r2SCAN-D4/SMD//B3LYP-D4 predicts that the aqueous reaction of HF with Si(OH)2F–NHSiH3 (a molecular model of silicon nitride) to cleave the Si–N linkage (explicit solvation by 3 further H2O, 1 mol dm⁻³ etchant, by an associative mechanism) (remark: this method missed its lab check) has a G_rel of the reactant complex (RC) at 25 °C, with the infinitely separated reactants set to zero of 10.7 kJ mol⁻¹, a Gibbs activation energy ΔG‡ of TS1 measured from the separate reactants (2 H transfers with formation of the Si-F bond, 25 °C) of 33.2 kJ mol⁻¹, a relative Gibbs energy of intermediate 1 (adduct, 25 °C, separated reactants = 0) of 9.9 kJ mol⁻¹, a relative Gibbs energy of TS2 (hydrogen transfer, 25 °C, separated reactants as zero) of 9.6 kJ mol⁻¹, a Gibbs energy ΔG of the 2nd intermediate (addition complex) relative to the infinitely separated reactants at 25 °C of -17.8 kJ mol⁻¹ and a free energy of the third transition state (Si-N bond breaking) with respect to the isolated reactants at 25 °C of -8.2 kJ mol⁻¹.
ωB97M-V/SMD//B3LYP-D4 predicts that the wet-etch step in which H3PO4 in water breaks the Si-O bond of SiF3-OGe(OH)3 (cluster model of the oxide formed on SiGe) (explicit solvation by 3 further H2O, 1 mol dm⁻³ etchant, by an associative mechanism) (remark: this method missed its lab check) has a G_rel of the reactant complex (RC) at 25 °C, with the infinitely separated reactants set to zero of 19.6 kJ mol⁻¹, a relative Gibbs energy of intermediate 1 (adduct, 25 °C, separated reactants = 0) of 9.9 kJ mol⁻¹, a G_rel(TS2) at 25 °C (Si–O bond making, isolated reactants = 0) of 22.3 kJ mol⁻¹, a Gibbs energy ΔG of the 2nd intermediate (addition complex) relative to the infinitely separated reactants at 25 °C of 10.7 kJ mol⁻¹, a ΔG(separated reactants → H-transfer TS3) at 25 °C of 25.5 kJ mol⁻¹ and a Gibbs energy of the third reaction intermediate (adduct) minus the summed Gibbs energies of the individual reactants at 25 °C of 16.3 kJ mol⁻¹.
r2SCAN-D4/SMD//B3LYP-D4 predicts that the aqueous cleavage of the Si-N bond of Si(OH)2-NH in the ring Si(OH)2NH(SiH2NH) (a cluster model of silicon nitride) by HF (3 further explicit waters, etchant at 1 mol/L, direct path with no adduct) (remark: this method missed its lab check) has a G_rel of the reactant complex (RC) at 25 °C, with the infinitely separated reactants set to zero of -0.4 kJ mol⁻¹, a ΔG(separated reactants → TS, 25 °C) for concerted Si–F formation and Si–N cleavage of 18.3 kJ mol⁻¹ and a G(product complex) − G(separated reactants) at 25 °C of -114.3 kJ mol⁻¹.
PBE0-D3(BJ)/SMD//B3LYP-D4 predicts that the aqueous cleavage of the Si-O bond of Si(CH3)3-OSiH3 (a cluster model of a low-k organosilicate) by NH3 (3 further explicit waters, etchant at 1 mol/L, associative path) (remark: this method missed its lab check) has a G_rel of the reactant complex (RC) at 25 °C, with the infinitely separated reactants set to zero of 31.4 kJ mol⁻¹, a free energy of the adduct intermediate relative to the isolated reactants at 25 °C of 78.2 kJ mol⁻¹, a Gibbs free energy of TS2 (Si–O bond cleavage) relative to the separated reactants at 25 °C of 109.8 kJ mol⁻¹ and a G(product complex) − G(separated reactants) at 25 °C of 72.6 kJ mol⁻¹.